Computed values

## β2 phase of the otherwise clean GaAs(001)-(2×4) surface, reaction C2H5* → C2H5(g) (desorption of a radical) at a surface Ga atom at the trench's edge, next to an unterminated As atom, 2.55 nm² supercell
HSE06-D3(BJ)//r2SCAN+rVV10 results
remark: not checked against measurements
E_des: 1.56 eV

## 4H-SiC (0001) surface with the remaining sites H-covered, reaction NH2* → NH2(g) (desorption of a radical) at a surface Si atom, co-adsorbed H on an adjacent Si, slab supercell with 0.98 nm² surface area per side
RPBE//r2SCAN+rVV10 results
remark: not checked against measurements
E_des: 4.02 eV